Task: estimate the HSE06 result for SrPt2In2 in P21/m.
Answer: density of states within about 0.2 eV of the Fermi energy 0.400 states/eV per atom

Q: What does r²SCAN+D3(BJ) give for K substituting for Ba in Ba2OsHO6 in Cm (1 in 10) (remark: not the ground state)?
A: The total spin moment m<sub>s</sub> of the cell is 4 Bohr magnetons and the maximum local spin moment is 0.410 Bohr magnetons.

Q: What does PBEsol+DMFT give for Fe replacing Al (FeAl) (site 1 of 7) in Co<sub>3</sub>Ni<sub>4</sub>Al<sub>7</sub> in P4mm (doped with 14.3% iron)?
A: The maximum long-time d-shell magnetic moment in the paramagnetic phase is 2.549 Bohr magnetons and the largest instantaneous d-shell magnetic moment is 2.748 Bohr magnetons.

Task: estimate the HLE17 result for Br replacing Te (BrTe) in Ca<sub>2</sub>TeCl<sub>2</sub> in P-3m1 (1 in every 6 substituted).
Answer: calculated largest energy gap near the Fermi level 3.164 eV and calculated ε(lowest unoccupied) − ε(highest occupied) 0.000 eV

Task: estimate the PET-MAD-S 1.6 (machine-learned potential) result for TaRuCu<sub>2</sub> in I4/mmm.
Answer: softest optical mode frequency at q = 0 (negative if unstable) 132.6 1/cm

Task: estimate the TASK result for Zr replacing Y (ZrY) in KYSiS<sub>4</sub> in P2<sub>1</sub> (1 in every 4 substituted).
Answer: total spin moment m<sub>s</sub> of the cell 1 Bohr magnetons and maximum local spin moment 0.682 Bohr magnetons

Task: estimate the HSE06 result for a neutral Na-on-Lu antisite (NaLu) in NaCaLuH<sub>6</sub> in P-6 (54-atom supercell, referenced to the pure elements) (remark: doubtful: it includes the strain energy of another functional's geometry).
Answer: formation enthalpy 8.1 eV

Task: estimate the r²SCAN result for Au<sub>3</sub>Ag(100) in I4/mmm (8.1 Å thick film) (remark: doubtful).
Answer: density of states within about 0.2 eV of the Fermi energy 0.326 states/eV per atom

Q: What does MACE-MPA-0 (machine-learned potential) give for Mn<sub>8</sub>CN in Fm-3m?
A: The Voigt–Reuss–Hill shear modulus is 100.5 GPa, the Hill-averaged Young's modulus is 245.0 GPa, the maximum zone-centre vibrational frequency of the computational cell is 666.5 1/cm, the Mn<sub>4</sub>N–Mn<sub>4</sub>C mixing energy (Pm-3m endmembers as reference) is -7.921 meV atom⁻¹, the Poisson's ratio (Voigt–Reuss–Hill average) is 0.218 and the isotropic aggregate V<sub>P</sub> is 6.194 km s⁻¹.

Q: What does PBEsol give for TiVAl<sub>2</sub>(110) in P4/mmm (5.8 Å thick film)?
A: The surface energy σ is 1.9 J/m².

Q: What does r²SCAN+rVV10 give for Hf replacing Zr (HfZr) (site 1 of 2) in ZrNiSi in Imm2 (1 in every 8 substituted)?
A: The density of states within about 0.4 eV of the Fermi energy is 0.538 states/eV per atom.

Task: estimate the LDA result for a neutral Y interstitial (Y<sub>i</sub>) in YZnGa<sub>2</sub> in P4/mmm (32-atom supercell, referenced to the pure elements) (remark: doubtful: it includes the strain energy of another functional's geometry).
Answer: formation enthalpy -1.4 eV

Q: What does AM05 give for trimanganese silicide (Mn<sub>3</sub>Si) in Fm-3m (remark: doubtful)?
A: The density of states within about 0.4 eV of the Fermi energy is 0.987 states/eV per atom, the spin polarization near the Fermi level is 64.10 % and the maximum local spin moment is 2.206 Bohr magnetons.
When it is measured, the ordered moment is 1.7 μB (DO3, for Mn, B site, neutron diffraction).

Task: estimate the r²SCAN result for YNi<sub>4</sub>GaAl<sub>2</sub>(11-20) in R-3m (8.0 Å thick film).
Answer: mean nearest-neighbor separation 2.425 angstrom, slab thickness between the outermost nuclei 6.441 angstrom and minimum distance between any two atoms 2.307 angstrom

Q: What does LDA give for Mg<sub>2</sub>CdZnO<sub>4</sub>(11-20) in P3m1 (5.0 Å thick film)?
A: The ionization energy is 5.7 eV.

Q: What does LDA give for In replacing Zr (InZr) in ordered Zr<sub>0.75</sub>Ti<sub>0.25</sub>Se<sub>2</sub> in R-3m (1 in every 6 substituted)?
A: The calculated ε(lowest unoccupied) − ε(highest occupied) is 0.000 eV.

Task: estimate the HSEsol result for a neutral Hf interstitial (Hf<sub>i</sub>) in Hf<sub>2</sub>CSi in P6<sub>3</sub>/mmc (cell size N<sub>atoms</sub> = 32).
Answer: density of states within about 0.4 eV of the Fermi energy 0.318 states/eV per atom

Q: What does DD-RSH-CAM give for P replacing N (PN) (next to 1 Ge and 3 Sc) in Sc<sub>6</sub>ZnGeN<sub>8</sub> in P-42m (1 in every 16 substituted)?
A: The calculated largest energy gap near the Fermi level is 3.075 eV and the calculated ε(lowest unoccupied) − ε(highest occupied) is 3.075 eV.

Task: estimate the r²SCAN result for SrPt<sub>2</sub>InSb(100) in P2<sub>1</sub>/m (9.4 Å thick film).
Answer: density of states within about 0.2 eV of the Fermi energy 0.447 states/eV per atom

Task: estimate the r²SCAN result for a neutral Sc vacancy (12-fold site) in Mg3Sc4Rh in P4/mmm (32-atom cell).
Answer: avg. 1NN radial relaxation around the defect (+ outward, − inward) -0.071 angstrom and largest host-atom relaxation distance 0.123 angstrom

Q: What does rVV10 give for F substituting for S in HfTaSSe3 in P3m1 (1 in 4) (remark: doubtful: the average over energy may be far from the value at the Fermi level itself, and can even change the other way)?
A: The density of states within about 0.4 eV of the Fermi energy is 0.369 states/eV per atom.

Q: What does r²SCAN give for Ti<sub>3</sub>In<sub>3</sub>Al<sub>2</sub> in P-62m?
A: The formation energy from the elements is -0.3 eV/atom.

Q: What does r²SCAN give for Hf replacing vanadium (Hf<sub>V</sub>) in NbVO<sub>5</sub> in Pnma (1 in every 4 substituted)?
A: The maximum local spin moment is 0.197 Bohr magnetons.

Q: What does PBEsol give for N replacing O (NO) (site 2 of 2) in KH<sub>4</sub>MnO<sub>2</sub>Cl<sub>3</sub> in P-1 (1 in every 8 substituted)?
A: The a is 6.295 angstrom, the unit-cell parameter b is 6.829 angstrom, the lattice parameter c is 9.215 angstrom, the average distance from the dopant site to its 2 nearest neighbors is 1.035 angstrom and the lattice volume change on a per-atom basis is -0.416 %.